Simulation summary

r²SCAN, from the optical spectrum run on Ti₆MoCo₅ [Immm] finished: plasma frequency ωp of the free electrons = 3.38 eV
r²SCAN+U run on Cu₂Sc₂O₅ [Pna2₁] finished: density = 4.89 g/cc, formation energy with respect to competing phases = 27 meV atom⁻¹